First-principles data

Q: What does LDA give for orthorhombic Al4AsSb3 [No. 38]?
A: The effective mass of electrons is 0.09 m_0.